When CoPtNi (space group I4mm) is calculated with PET-OMat-S (machine-learned potential), the average volume per atom is 12.6 Å³/atom.